We ran HSE06 on a lithium dopant on a gallium site next to a silicon dopant on a gallium site in alpha-GaN (net charge +1, spin quantum number 1, approx. C1 local symmetry) and found that its net spin on all the Ga atoms is -0.04 electrons, its net spin on all the Li atoms is 0.06 electrons, its net spin on all the N atoms is 1.98 electrons and its net spin on all the Si atoms is 0.00 electrons.

When Cl trapped at a vacancy of Ni in Ni2Al3 in P-3m1 (Cl next to 4 Al, including the vacancy's formation, Cl taken from Cl2 gas, removed Ni referred to the pure element) is calculated with PBEsol on rescaled r2SCAN geometries (remark: not checked against measurements), the solution energy (without zero-point energy) is 2.41 eV and the solution energy (with zero-point energy from r2SCAN) is 2.44 eV.